First-principles data

Crystal & Method & Interface separation energy [J m-2] & Minimum distance across the interface d_min [Å] & Interface dipole potential [eV] \\
\hline
bismuth selenide (0001) covered by tin disulfide (0001) & r2SCAN+rVV10 & 0.225 & 3.47 & 0.0113 \\